Calculated properties

C₄Mn₃ (space group Immm) / DFT (PBEsol) / mass density: 6.673 g/cc / ⟨d_NN⟩: 1.731 angstrom / unit cell dimension a: 2.528 angstrom / b-axis lattice constant: 3.641 angstrom / lattice parameter c: 11.51 angstrom / avg. 1NN shell distance (C site): 1.490 angstrom
F₂Mn (space group I4/mmm) / PBEsol+SOC / computed E_g: 2.45 eV [measured: F2Mn (phase not stated): band gap = 9.9 eV (polymorph uncertain)]
Pd3NiAu2 (space group P4/mmm), spins ferromagnetic / MS-PBEl / DOS within ~0.4 eV of E_F: 0.737 states/eV per atom / spin polarization ratio near the Fermi energy: -36.11 % / highest spin moment of any atom: 1.087 μB
Ag₂SSnTe₂ (space group P3m1) / DFT (PBEsol) / volume per atom: 23.3 A^3/atom